In3Al2As5 in #12, neutral vacancy on the As sublattice (site 1 of 3), 30-atom supercell, elemental reference states
functional: BEEF-vdW
remark: doubtful: it includes the strain energy of another functional's geometry
defect formation enthalpy ΔHf: 0.04 eV